Calculated properties

[r²SCAN] ThGaAl in P63/mmc: total magnetic moment per atom = 0.00 μ_B/atom
[r²SCAN] Ca2VWO6 in P21/c: total magnetic moment per atom = 0.00 μ_B/atom
[r2SCAN+rVV10] Fe2ZnP2 in P-4m2: total magnetic moment per atom = 0.00 μ_B/atom
[r²SCAN] KSrCd4 in Imm2: total magnetic moment per atom = 0.00 μ_B/atom
[r2SCAN+rVV10] PbAlF5 in Cmmm: total magnetic moment per atom = 0.00 μ_B/atom
[rev-vdW-DF2] CN2S2Cl2 in Pbca: total magnetic moment per atom = 0.00 μ_B/atom
[r²SCAN] Sr2LaOsO6 in P-1: total magnetic moment per atom = 0.00 μ_B/atom
[GGA-PBE] RbLiMgS2 in I-4m2: total magnetic moment per atom = 0.00 μ_B/atom
[r2SCAN+U] Li2FeSiO4 in P4/nmm: total magnetic moment per atom = 0.00 μ_B/atom
[r2SCAN+rVV10] NaTaO3 in Cmcm: total magnetic moment per atom = 0.00 μ_B/atom
[r2SCAN+rVV10] Ca2Cl3F in P42/mcm: total magnetic moment per atom = 0.00 μ_B/atom
[r²SCAN] KRh3Bi2 in P6/mmm: total magnetic moment per atom = 0.00 μ_B/atom
[r²SCAN] NaCa2N6 in Immm: total magnetic moment per atom = 0.00 μ_B/atom
[r²SCAN] CdGeO3 in P21/c: total magnetic moment per atom = 0.00 μ_B/atom
[r²SCAN] Ag2PdCl6 in P-31m: total magnetic moment per atom = 0.00 μ_B/atom
[r²SCAN] TlTaF6 in P312: total magnetic moment per atom = 0.00 μ_B/atom
[r²SCAN] KTaN2 in P63/mmc: total magnetic moment per atom = 0.00 μ_B/atom
[r²SCAN] KPtAs in P63/m: total magnetic moment per atom = 0.00 μ_B/atom
[GGA-PBE] ScTiGe in I4/mmm: total magnetic moment per atom = 0.00 μ_B/atom
[r2SCAN+rVV10] Cr3SeI7 in P3m1: total magnetic moment per atom = 0.82 μ_B/atom
[r²SCAN] RbOH in Cmcm: total magnetic moment per atom = 0.00 μ_B/atom
[r2SCAN+rVV10] LiVS2 in P-3m1: total magnetic moment per atom = 0.00 μ_B/atom
[GGA-PBE] Cs4SrV2O8 in C2: total magnetic moment per atom = 0.00 μ_B/atom
[r²SCAN] Sr8Cu3In4N5 in Immm: total magnetic moment per atom = 0.00 μ_B/atom
[r²SCAN] BaSrSbCl in Pnma: total magnetic moment per atom = 0.00 μ_B/atom
[r2SCAN+U] Ba2Mn2O5 in I4/mmm: total magnetic moment per atom = 0.00 μ_B/atom
[rev-vdW-DF2] Zr2Te3I in Pm: total magnetic moment per atom = 0.00 μ_B/atom
[GGA-PBE] ErPtAs in P63mc (remark: 4f moments left out): total magnetic moment per atom = 0.00 μ_B/atom
[r²SCAN] Th2Sb in I4/mmm: total magnetic moment per atom = 0.00 μ_B/atom
[r²SCAN] NaMn2PN4 in I-42m: total magnetic moment per atom = 0.00 μ_B/atom
[r²SCAN] Mg5Rh3Sb in Fmm2: total magnetic moment per atom = 0.00 μ_B/atom
[HSE] CsBeSF in P-6m2: total magnetic moment per atom = 0.00 μ_B/atom